Computed values

| Compound | System | Theory | Remark | Em (hop into adjacent Pd vacancy) [eV] |
|---|---|---|---|---|
| Hg_Pd substitutional defect in amorphous Pd78Cu6Si16 | averaged over the different sites | RPBE on r2SCAN geometries | not checked against measurements; a learned potential made the glass; only 2 sites gave a value; sites were chosen for an easy hop of the host's atom | 0.20 |